Computed values

1. Cd$_{8}$Se$_{3}$STe$_{4}$ (space group P3m1, No. 156): GGA-PBEsol calculated density 5.676 g/cm^3, average nearest-neighbor distance ⟨d$_{NN}$⟩ 2.649 Å, lattice parameter a 8.850 Å, c-axis length 7.240 Å, mean separation ⟨d⟩ between selenium and its 4 closest neighbors 2.674 Å, mean separation ⟨d⟩ between sulfur and its 4 closest neighbors 2.576 Å
2. MnAsO$_{4}$ (space group Cmcm, No. 63): GGA-PBE calculated density 4.420 g/cm^3, average nearest-neighbor distance ⟨d$_{NN}$⟩ 1.752 Å, lattice parameter a 5.534 Å, cell length b 8.058 Å, c-axis length 6.532 Å, mean separation ⟨d⟩ between arsenic and its 4 closest neighbors 1.730 Å
3. cubic Na$_{2}$MoO$_{4}$: r²SCAN calculated density 3.670 g/cm^3, average nearest-neighbor distance ⟨d$_{NN}$⟩ 1.947 Å, lattice parameter a 9.067 Å, mean separation ⟨d⟩ between molybdenum and its 4 closest neighbors 1.773 Å [measured: density 3.6 g/cm³ (cubic, H1_1 type), a = 9.12 Å (spinel)]
4. CoAg$_{3}$ (space group Pm$\bar{3}$m, No. 221): GGA-PBE (remark: not the ground state) calculated density 9.640 g/cm^3, average nearest-neighbor distance ⟨d$_{NN}$⟩ 2.856 Å, lattice parameter a 4.039 Å, mean separation ⟨d⟩ between silver and its 12 closest neighbors 2.856 Å, mean separation ⟨d⟩ between cobalt and its 12 closest neighbors 2.856 Å
5. Al3GaBAs5 (space group R3m): GGA-PBE calculated density 4.048 g/cm^3, average nearest-neighbor distance ⟨d$_{NN}$⟩ 2.372 Å, mean separation ⟨d⟩ between gallium and its 4 closest neighbors 2.463 Å, mean separation ⟨d⟩ between aluminum and its 4 closest neighbors 2.456 Å
6. InAgRb2Cl6 double perovskite: GGA-PBEsol calculated density 3.681 g/cm^3, average nearest-neighbor distance ⟨d$_{NN}$⟩ 2.756 Å, lattice parameter a 10.30 Å, mean separation ⟨d⟩ between chlorine and its 2 closest neighbors 2.576 Å
7. HfZrTi$_{2}$O$_{8}$ (space group P1, No. 1): GGA-PBE calculated density 6.128 g/cm^3, average nearest-neighbor distance ⟨d$_{NN}$⟩ 1.922 Å, lattice parameter a 4.990 Å, cell length b 4.997 Å, c-axis length 5.397 Å, mean separation ⟨d⟩ between zirconium and its 7 closest neighbors 2.167 Å
8. In$_{9}$AlGa$_{2}$Te$_{3}$Se$_{9}$ (space group P31m, No. 157): PBE+D3(BJ) calculated density 5.321 g/cm^3, average nearest-neighbor distance ⟨d$_{NN}$⟩ 2.652 Å, lattice parameter a 6.997 Å, c-axis length 16.88 Å, mean separation ⟨d⟩ between gallium and its 4 closest neighbors 2.665 Å, mean separation ⟨d⟩ between aluminum and its 4 closest neighbors 2.649 Å
9. Si$_{4}$Ge$_{3}$C (space group P$\bar{4}$3m, No. 215): GGA-PBE calculated density 3.854 g/cm^3, average nearest-neighbor distance ⟨d$_{NN}$⟩ 2.164 Å, lattice parameter a 5.283 Å, mean separation ⟨d⟩ between germanium and its 4 closest neighbors 2.386 Å, mean separation ⟨d⟩ between carbon and its 4 closest neighbors 2.031 Å
10. hcp Na: GGA-PBEsol calculated density 1.075 g/cm^3 [measured: density 1.009 g/cm³ (hcp, 5 K, X-ray)]
11. Hf$_{3}$MoW$_{2}$N$_{6}$ (space group P3, No. 143): GGA-PBE calculated density 12.85 g/cm^3, average nearest-neighbor distance ⟨d$_{NN}$⟩ 2.096 Å, lattice parameter a 5.255 Å, c-axis length 5.855 Å, mean separation ⟨d⟩ between tungsten and its 3 closest neighbors 2.070 Å, mean separation ⟨d⟩ between molybdenum and its 3 closest neighbors 2.148 Å
12. Ti$_{8}$V$_{2}$C$_{3}$N$_{3}$ (space group P3m1, No. 156): GGA-PBE calculated density 5.070 g/cm^3, average nearest-neighbor distance ⟨d$_{NN}$⟩ 2.202 Å, lattice parameter a 2.989 Å, c-axis length 23.82 Å, mean separation ⟨d⟩ between vanadium and its 12 closest neighbors 2.913 Å